Calculated properties

| formula | symmetry | system | functional | remark | result |
|---|---|---|---|---|---|
| ordered Zr0.5Ti0.5O2(010) | Pc | 9.9 Å thick film | GGA-PBEsol | - | IP 7.58 eV |
| InCuAgPd | P3m1 | - | GGA-PBE | - | elastic stiffness constant C13 85.39 GPa; elastic stiffness constant C33 173.1 GPa; elastic stiffness constant C44 41.94 GPa; Poisson's ratio (Voigt–Reuss–Hill average) 0.368; polycrystalline longitudinal sound velocity 3.752 km/s; transverse acoustic velocity v_T in polycrystalline form 1.715 km/s |
| Hg2Zn2SeSTe2 | Pm | - | GGA-PBE | - | density 6.426 g/cm^3; mean nearest-neighbor separation 2.597 Å; cell length a 7.475 Å; b-axis length 4.323 Å; lattice constant c 14.58 Å; angle between the a and c axes of the conventional cell 99.92 deg |
| NiRuSi2 | P2_1 | - | GGA-PBEsol | doubtful | Hill shear modulus 104.2 GPa; Hill-averaged Young's modulus 272.2 GPa; Poisson's ratio (Voigt–Reuss–Hill average) 0.306; polycrystalline longitudinal sound velocity 7.045 km/s; transverse acoustic velocity v_T in polycrystalline form 3.727 km/s; Debye temperature derived from elastic moduli 542.6 K |
| Zr4CN3 | C2/m | - | GGA-PBE | - | N(E) within ~0.2 eV of E_F 0.288 states/eV per atom |
| MoWNb | P3m1 | zirconium at the niobium position (ZrNb), substitution level 1/9 | GGA-PBEsol | - | N(E) within ~0.4 eV of E_F 0.533 states/eV per atom |
| Co3Fe(110) | Pmmm | 4.0 Å thick film | GGA-PBEsol | - | γ_surf 2.52 J m-2 |
| Hf2Pt2Se3S5 | - | sheet | PW91 | - | electron affinity (EA) 4.83 eV |